wurtzite-type AlN with calcium substituted on 16.7% and zirconium on 16.7% of the cation sites ((0001) film at -2% biaxial strain, one quasi-random Al32Ca8Zr8N48 cell, uniform polarization reversal through the layered hexagonal structure) was studied in r²SCAN+rVV10, where its average anion displacement relative to the cations equals 1.236 Å and its average dynamical charge per anion along the switching path equals -2.96 e.
2H-MoSe2:W (P63/mmc, [W] = 6.7×10²⁰ cm⁻³, 4.17% of Mo sites) (bulk layered crystal, periodic array of neutral dopants, at the undoped r2SCAN+rVV10 lattice, no spin-orbit coupling) was studied in r²SCAN on r²SCAN+rVV10 geometries (remark: not checked against measurements), where its separation above the conduction band edge of the valley at 0.25 of the way from K to H, undoped host equals 0.179 eV, its Δ energy of the conduction valley 0.25 of the way from K to H above the CBM, doped vs. undoped equals 0.003 eV, its E_VBM − E_v(K) in the undoped host equals 0.323 eV and its doping-induced change in the K valence valley depth beneath the valence band top equals -0.003 eV.